First-principles data

Compound & Space group & System & Functional & Remark & Result \\
\hline
bare monoclinic HfO2(-111) & - & C atom (in C9H24HfN3; bonded to 3 H and C; C-C 1.53 Å; one of 2 alike) of the adsorbed product of the step Hf(NEtMe)4 → Hf(NEtMe)3* + NEtMe*, coverage 0.76 per nm² & r2SCAN on r2SCAN+rVV10 geometries & the product may have lower forms & Bader effective charge of carbon in the ground state 0.05 e; Bader charge of C with the core hole (hole charge included) -1.09 e; increase in the adsorbate's Bader electron population with the core hole (an overestimate of the charge transfer) 0.19 \\
α-cristobalite SiO2(101) slab with single (Q3) silanols at a coverage of 4.9 nm⁻² & - & C atom (in C12H31MoN4; bonded to 3 H and C; C-C 1.53 Å; one of 3 alike) of the adsorbed product of the step O-H* + Mo(NtBu)2(NMe2)2 → O-Mo(NtBu)(NHtBu)(NMe2)2*, coverage 0.61 per nm² & r2SCAN on r2SCAN+rVV10 geometries & the product may have lower forms & Bader effective charge of carbon in the ground state 0.04 e; Bader charge of C with the core hole (hole charge included) -1.08 e; increase in the adsorbate's Bader electron population with the core hole (an overestimate of the charge transfer) 0.08; range of initial-state C 1s core-level shifts among like atoms (max − min) 0.20 eV \\
bare TiN (100) substrate & - & C atom (bonded to 3 H and Ga; one of 2 alike) of intact adsorbed GaMe3, coverage 0.86 per nm² & r2SCAN on r2SCAN+rVV10 geometries & - & Bader effective charge of carbon in the ground state -0.41 e; range of initial-state C 1s core-level shifts among like atoms (max − min) 0.09 eV \\
gaseous trimethoxy(methyl)silane (SiMe(OMe)3) & - & C atom (bonded to 3 H and O; one of 3 alike), isolated molecule & r2SCAN on r2SCAN+rVV10 geometries & - & Bader effective charge of carbon in the ground state 0.53 e; Bader charge of C with the core hole (hole charge included) -0.54 e; range of initial-state C 1s core-level shifts among like atoms (max − min) 0.18 eV \\
bare Ir(111) & - & C atom (in CH3In; bonded to 3 H and In) of reacted InMe3 (split into CH3In (on Ir) and 2 × CH3 (on Ir)), coverage 0.98 per nm² & r2SCAN on r2SCAN+rVV10 geometries & other products may be lower; a charge-transfer final state, so the main line may lie higher & Bader charge of C with the core hole (hole charge included) -1.20 e; increase in the adsorbate's Bader electron population with the core hole (an overestimate of the charge transfer) 0.84 \\
Rh & Fm-3m & C trapped at a vacancy, C next to 5 Rh & DFT (r2SCAN) & - & Bader charge on C -0.50 e; V_Bader(C) 8.0 Å³ \\
added carbon atom in amorphous TaN & - & in one cell, at the most stable site, with nearby atoms Ta 2.11, Ta 2.16, Ta 2.16, Ta 2.19, Ta 2.27, Ta 2.31 Å away & DFT (r2SCAN) & a most stable site has a host atom moved to another place, and a lower one may have been missed; a learned potential made the glass & Bader charge on C -1.88 e; approximate V̄_C per atom 5.9 Å³; maximum atomic displacement in the host (occurring for N) 2.05 angstrom \\
OH-terminated amorphous InGaZnO4 (6.9 OH nm⁻²) & - & C atom (in CH3; bonded to 3 H, and to Ga of the surface) of reacted GaMe3 (split into C2H6Ga (on O) and CH3 (on Ga)), coverage 0.86 per nm² & r2SCAN on r2SCAN+rVV10 geometries & one small patch, and a learned potential made the glass; the surface is metastable, as it has a lower form; other products may be lower & Bader effective charge of carbon in the ground state -0.38 e; Bader charge of C with the core hole (hole charge included) -1.24 e; increase in the adsorbate's Bader electron population with the core hole (an overestimate of the charge transfer) 0.37 \\